an NbOI2-type monolayer of NbOI2, at +1% biaxial strain, in a form with the cell's two metals shifted opposite ways, on the polar form's lattice | r²SCAN+rVV10 (remark: not checked against measurements) | energy relative to the polar form 6.45 meV per 8-atom cell